Computed values

TiP2S6 (#146)
functional: EV93
CBM effective mass: 2.30 m_e

VNi3 (#59)
functional: PET-OMat-S (machine-learned potential)
lowest zone-center optical phonon frequency (negative if imaginary): 135.6 cm⁻¹